{"formula": "BaZrGe3O9", "sg": "P-6c2", "xc": "HSE06", "calculated E_gap [eV]": 5.6}
{"formula": "AlZnIrCa", "sg": "Cmc2₁", "xc": "r2SCAN", "calculated E_gap [eV]": 0.0}
{"formula": "K₂MgN₄H₈", "sg": "P2₁/c", "xc": "r2SCAN", "mean Bader charge on potassium atoms [e]": 0.83, "mean Bader charge on magnesium atoms [e]": 1.71, "mean Bader charge on nitrogen atoms [e]": -1.45, "mean Bader charge on hydrogen atoms [e]": 0.30}
{"formula": "RhCa₂N₂", "sg": "I4/mmm", "xc": "r2SCAN", "plasma frequency ω_p [eV]": 2.36, "Fermi velocity v_F (rms) [×10⁵ m/s]": 2.50, "ρλ [×10⁻¹⁶ Ω m²]": 25.2, "minimum plasma energy ħω_p [eV]": 1.65, "highest plasma frequency ω_p in any direction [eV]": 2.64, "resistivity–mean free path product along the best axis [×10⁻¹⁶ Ω m²]": 21.6}
{"formula": "Cu₃MgSc₂", "sg": "P3̄m1", "xc": "r2SCAN", "plasma frequency ω_p [eV]": 3.95, "Fermi velocity v_F (rms) [×10⁵ m/s]": 4.03, "ρλ [×10⁻¹⁶ Ω m²]": 13.9, "minimum plasma energy ħω_p [eV]": 3.92, "highest plasma frequency ω_p in any direction [eV]": 4.00, "resistivity–mean free path product along the best axis [×10⁻¹⁶ Ω m²]": 13.8}
{"formula": "AuSn5", "sg": "Cmmm", "xc": "r2SCAN", "plasma frequency ω_p [eV]": 8.22, "Fermi velocity v_F (rms) [×10⁵ m/s]": 11.8, "ρλ [×10⁻¹⁶ Ω m²]": 9.04, "minimum plasma energy ħω_p [eV]": 6.99, "highest plasma frequency ω_p in any direction [eV]": 9.20, "resistivity–mean free path product along the best axis [×10⁻¹⁶ Ω m²]": 7.36}
{"formula": "ordered Sc₅Sb₁.₅As₁.₅", "sg": "P6̄2m", "xc": "r2SCAN", "average Bader volume per Sc atom [Å3]": 13.8, "average Bader volume per Sb atom [Å3]": 35.6, "average Bader volume per As atom [Å3]": 31.2}
{"formula": "ordered Ga₀.₅Al₀.₅Se", "sg": "C2/c", "xc": "r2SCAN+rVV10", "gallium 4s occupation number per atom": 1.9, "VBM-referenced center of mass of the occupied Ga 4s partial DOS [eV]": -3.79, "gallium 4p occupation number per atom": 1.0, "aluminum 3p occupation number per atom": 1.7, "selenium 4p occupation number per atom": 4.6, "VBM-referenced center of mass of the occupied Se 4p partial DOS [eV]": -2.97}
{"formula": "SrPd4Zn2Al", "sg": "R-3m", "xc": "r2SCAN", "L* value": 81, "redness (a*)": 2, "yellowness (b*)": 10, "CIELAB chroma C*": 10}
{"formula": "Zr₂HfLi₆N₆", "sg": "P3̄1m", "xc": "r2SCAN shifted to the HSE06 gap", "absorption threshold for vertical transitions at α = 1 μm⁻¹ [eV]": 3.58, "calculated absorption onset energy minus bandgap [eV]": 0.77, "absorption threshold for vertical transitions at α = 10 μm⁻¹ [eV]": 3.69, "absorption coefficient at 589 nm from direct transitions [per μm]": 0.00, "limiting efficiency of a 0.5-micrometre-thick solar cell based on the direct absorption spectrum [%]": 0.7}
{"formula": "YIr2Ge2", "sg": "I4/mmm", "xc": "r2SCAN", "calculated SOC-corrected band gap [eV]": 0.00}
{"formula": "PdRhNiZr", "sg": "Pmmm", "xc": "r2SCAN", "(ρλ)_max (worst transport axis) [×10⁻¹⁶ Ω m²]": 15.1, "transport spin polarization [%]": -13}
{"formula": "NaHgCl3", "sg": "Pnma", "xc": "HSE06", "calculated E_gap [eV]": 3.9}
{"formula": "YGaSn", "sg": "P3m1", "xc": "r2SCAN", "average Bader volume per Y atom [Å3]": 17.6, "average Bader volume per Ga atom [Å3]": 23.6, "average Bader volume per Sn atom [Å3]": 31.9}
{"formula": "C₄H₁₄Br₂N₂NiO₆", "sg": "P2₁/c", "xc": "r2SCAN+U+rVV10", "EFG V_zz (N) [×10²¹ V/m²]": 1.90, "N quadrupolar asymmetry parameter η_Q": 0.18, "abs(C_Q) for N [MHz]": 0.941, "highest N NQR frequency [MHz]": 0.748, "EFG V_zz (Ni) [×10²¹ V/m²]": 1.95, "Ni quadrupolar asymmetry parameter η_Q": 0.60}
{"formula": "V₃Th₂KO₁₂", "sg": "C2/c", "xc": "r2SCAN", "electron effective mass [m_0]": 15.00}